Simulation summary

| formula | case | method | remark | oxygen-17 quadrupolar coupling C_Q [MHz] | asymmetry parameter η of the electric field gradient tensor |
|---|---|---|---|---|---|
| InGaZnO4 (amorphous, quench rate = 270 K/ps) | O atom (bonded to 2 In and 2 Ga; 2.79 Å from the defect) at an O vacancy (charge 0; the missing O was bonded to 2 In and 1 Ga; nearest metals In at 1.7 Å, In at 2.1 Å, Ga at 2.4 Å, Ga at 3.1 Å and Ga at 3.4 Å) | r²SCAN | such values missed their lab check; a learned potential made the glass; the structure isn't a minimum in HSE06 | 2.10 | 0.87 |